DFT results

[r2SCAN] Ba2Hf7O16 (R-3), (11-23) surface: ionization energy = 6.34 eV
[r²SCAN+rVV10] ordered CdSe0.2S0.8 (I-4), (2 1 0) surface plane: ionization energy = 6.16 eV
[r2SCAN] monoclinic Gd2O3 (C2/m), (20-1) surface: ionization energy = 6.02 eV
[r2SCAN] pyrochlore Ca2Ru2O7, (1 1 0) surface plane: ionization energy = 5.14 eV